First-principles data

Crystal, Symmetry, Method, Remark, Maximum zone-center phonon frequency (no LO-TO splitting) [cm-1]
CsClF2, #12, GGA-PBEsol, without LO-TO splitting, 456